{"formula": "SmIrIn", "sg": "Pnma", "case": "(210) surface", "xc": "r2SCAN", "remark": "on (210), next to Ir and Sm", "r2SCAN final-state (FS) energy of CH₄ split into neighbouring adsorbates [eV]": -0.06}
{"formula": "Sc₅Pt₃", "sg": "P6₃/mcm, no. 193", "case": "(0001) surface plane", "xc": "r2SCAN", "remark": "on (0001), C next to Sc, H to Pt", "r2SCAN final-state (FS) energy of CH₄ split into neighbouring adsorbates [eV]": -0.29}
{"formula": "MgB₂C₂", "sg": "Pbcn, no. 60", "case": "(1 0 0) surface plane", "xc": "r2SCAN", "remark": "on (100), C next to Mg, H to C", "r2SCAN final-state (FS) energy of CH₄ split into neighbouring adsorbates [eV]": -0.69}
{"formula": "Zn2TaN3", "sg": "Cmc21", "case": "(100) surface", "xc": "r2SCAN", "remark": "on (100), C next to Zn, H to N", "r2SCAN final-state (FS) energy of CH₄ split into neighbouring adsorbates [eV]": -0.01}
{"formula": "LaIrIn", "sg": "P6₃/mmc, no. 194", "case": "(0001) surface plane", "xc": "r2SCAN", "remark": "on the La side of (0001), C next to La, H to Ir", "r2SCAN final-state (FS) energy of CH₄ split into neighbouring adsorbates [eV]": -0.37}
{"formula": "c-Zr3N4", "sg": "I-43d", "case": "(100) surface", "xc": "r2SCAN", "remark": "on (100), C next to Zr, H to N", "r2SCAN final-state (FS) energy of CH₄ split into neighbouring adsorbates [eV]": -1.21}
{"formula": "SrNiRhGa2", "sg": "P4/nmm", "case": "(001) surface", "xc": "r2SCAN", "remark": "on the first side of (001), next to Ni and Sr", "r2SCAN final-state (FS) energy of CH₄ split into neighbouring adsorbates [eV]": -0.24}
{"formula": "ZrNi₆In₂Ga₄", "sg": "P6/mmm, no. 191", "case": "(0001) surface plane", "xc": "r2SCAN", "remark": "on (0001), C next to In, H to Ni", "r2SCAN final-state (FS) energy of CH₄ split into neighbouring adsorbates [eV]": -0.15}
{"formula": "Mg6TiO8", "sg": "Fm-3m", "case": "(311) surface", "xc": "r2SCAN", "remark": "on (311), C next to Mg, H to O", "r2SCAN final-state (FS) energy of CH₄ split into neighbouring adsorbates [eV]": -0.36}
{"formula": "AcNiGe", "sg": "I4₁md, no. 109", "case": "(1 1 2) surface plane", "xc": "r2SCAN", "remark": "on the Ni side of (112), nearest to Ni", "r2SCAN final-state (FS) energy of CH₄ split into neighbouring adsorbates [eV]": -0.04}
{"formula": "CaUB4C4", "sg": "P4/mnc", "case": "(001) surface", "xc": "r2SCAN", "remark": "on (001), next to Ca and U", "r2SCAN final-state (FS) energy of CH₄ split into neighbouring adsorbates [eV]": -1.35}
{"formula": "Ca6NiCu5As6", "sg": "P-62m", "case": "(11-22) surface", "xc": "r2SCAN", "remark": "on the NiCu2As3 side of (11−22), next to Ca and Ni", "r2SCAN final-state (FS) energy of CH₄ split into neighbouring adsorbates [eV]": -0.45}
{"formula": "Chevrel-phase PrMo₆S₈", "case": "(112̄0) surface plane", "xc": "r2SCAN", "remark": "on (11−20), nearest to Mo and S", "r2SCAN final-state (FS) energy of CH₄ split into neighbouring adsorbates [eV]": 0.98}
{"formula": "Sc₃Hf₂Ge₃", "sg": "P6₃/mcm, no. 193", "case": "(0001) surface plane", "xc": "r2SCAN", "remark": "on the Hf side of (0001), C next to Hf, H to Hf and Sc", "r2SCAN final-state (FS) energy of CH₄ split into neighbouring adsorbates [eV]": -1.46}
{"formula": "ScNiGa2", "sg": "Cmcm", "case": "(010) surface", "xc": "r2SCAN", "remark": "on (010), nearest to Ga and Sc", "r2SCAN final-state (FS) energy of CH₄ split into neighbouring adsorbates [eV]": 0.47}
{"formula": "SmNiGe", "sg": "Pnma, no. 62", "case": "(1 0 1) surface plane", "xc": "r2SCAN", "remark": "on (101), C next to Sm, H to Ni and Sm", "r2SCAN final-state (FS) energy of CH₄ split into neighbouring adsorbates [eV]": 0.09}
{"formula": "TaNbSi", "sg": "Fmmm, no. 69", "case": "(1 0 1) surface plane", "xc": "r2SCAN", "remark": "on (101), C next to Nb, H to Nb and Ta", "r2SCAN final-state (FS) energy of CH₄ split into neighbouring adsorbates [eV]": -0.83}
{"formula": "Li₈HfO₆", "sg": "P6₃cm, no. 185", "case": "(101̄0) surface plane", "xc": "r2SCAN", "remark": "on (10−10), C next to Li, H to O", "r2SCAN final-state (FS) energy of CH₄ split into neighbouring adsorbates [eV]": 0.56}
{"formula": "HfAl4C4", "sg": "P-3m1", "case": "(0001) surface", "xc": "r2SCAN", "remark": "on the second side of (0001), C next to Al, H to C", "r2SCAN final-state (FS) energy of CH₄ split into neighbouring adsorbates [eV]": 0.64}
{"formula": "Zr₄N₅", "sg": "C2/m, no. 12", "case": "(2 0 1) surface plane", "xc": "r2SCAN", "remark": "on (201), C next to Zr, H to N", "r2SCAN final-state (FS) energy of CH₄ split into neighbouring adsorbates [eV]": 0.44}
{"formula": "Ti₅Re₃Ru", "sg": "I4mm, no. 107", "case": "(0 0 1) surface plane", "xc": "r2SCAN", "remark": "on the second side of (001), C next to Ti, H to Re and Ti", "r2SCAN final-state (FS) energy of CH₄ split into neighbouring adsorbates [eV]": -0.59}
{"formula": "Hf₂Ir₂SnTe", "sg": "P4̄m2, no. 115", "case": "(1 1 2) surface plane", "xc": "r2SCAN", "remark": "on (112), next to Hf and Ir", "r2SCAN final-state (FS) energy of CH₄ split into neighbouring adsorbates [eV]": -0.76}
{"formula": "Ta₄BTe₈", "sg": "Pbam, no. 55", "case": "(1 1 0) surface plane", "xc": "r2SCAN", "remark": "on (110), next to Te", "r2SCAN final-state (FS) energy of CH₄ split into neighbouring adsorbates [eV]": 0.47}
{"formula": "LaNiIrGa₂", "sg": "P4/nmm, no. 129", "case": "(0 0 1) surface plane", "xc": "r2SCAN", "remark": "on the La side of (001), C next to La, H to Ir", "r2SCAN final-state (FS) energy of CH₄ split into neighbouring adsorbates [eV]": -0.25}
{"formula": "SrO", "sg": "P63/mmc", "case": "(10-10) surface", "xc": "r2SCAN", "remark": "on (10−10), C next to Sr, H to O", "r2SCAN final-state (FS) energy of CH₄ split into neighbouring adsorbates [eV]": 0.03}
{"formula": "ThCoGe2", "sg": "Cmcm", "case": "(131) surface", "xc": "r2SCAN", "remark": "on (131), nearest to Co and Th", "r2SCAN final-state (FS) energy of CH₄ split into neighbouring adsorbates [eV]": 0.79}
{"formula": "MgHf₂₃C₁₂N₁₂", "sg": "Pm, no. 6", "case": "(0 0 1) surface plane", "xc": "r2SCAN", "remark": "on the first side of (001), C next to Hf, H to C", "r2SCAN final-state (FS) energy of CH₄ split into neighbouring adsorbates [eV]": 0.39}
{"formula": "FeSi-type cobalt monogermanide", "case": "(1 1 0) surface plane", "xc": "r2SCAN", "remark": "on the first side of (110), nearest to Co", "r2SCAN final-state (FS) energy of CH₄ split into neighbouring adsorbates [eV]": 0.97}
{"formula": "Ir₃Te₂Se₆", "sg": "R3̄, no. 148", "case": "(101̄1) surface plane", "xc": "r2SCAN", "remark": "on the Se side of (10−11), C next to Ir, H to Se", "r2SCAN final-state (FS) energy of CH₄ split into neighbouring adsorbates [eV]": 0.52}
{"formula": "CrB-type nickel monoboride", "case": "(0 1 0) surface plane", "xc": "r2SCAN", "remark": "on (010), C next to Ni, H to B and Ni", "r2SCAN final-state (FS) energy of CH₄ split into neighbouring adsorbates [eV]": 1.03}
{"formula": "Ca₂IrGa₃", "sg": "P6₃/mmc, no. 194", "case": "(101̄0) surface plane", "xc": "r2SCAN", "remark": "on (10−10), next to Ca and Ga", "r2SCAN final-state (FS) energy of CH₄ split into neighbouring adsorbates [eV]": -0.30}
{"formula": "TaNbIr", "sg": "Cmm2, no. 35", "case": "(0 0 1) surface plane", "xc": "r2SCAN", "remark": "on the second side of (001), C next to Nb, H to Nb and Ta", "r2SCAN final-state (FS) energy of CH₄ split into neighbouring adsorbates [eV]": -0.95}